Crystal  Space group  System  Functional  Cleavage energy [J/m²]
6H-cadmium(II) iodide  P3m1  freestanding sheet, number of layers: 2  PET-OMAD-S+D3(BJ) (machine-learned potential)  0.37